DFT results

[r2SCAN+rVV10 with HSE06 band edges] tetragonal CaMoO4(001)/kesterite Cu2ZnSnS4(100) interface: valence offset (film less substrate) = -2.86 eV, conduction offset (film less substrate) = 0.629 eV